Computed values

Compound; Case; Theory; Remark; Mo 3d5/2 binding energy (referenced to the Fermi level, calibrated to one measured line) [eV]; Mo 3d5/2 chemical shift referenced to the substrate's own Mo 3d5/2 line [eV]
bare Mo(110); "surface Mo atom (bonded to 10 Mo, and to F of the adsorbate; 0.1 Å above the adsorbate-free surface's top heavy atom; one of 4 alike) beside intact adsorbed TaF5, coverage 0.89 per nm²"; PBEsol ΔSCF on r²SCAN+rVV10 geometries; "its lab check passed, but had no case like this; partly dissociated, with a bond stretched by over 18%"; 227.83; -0.07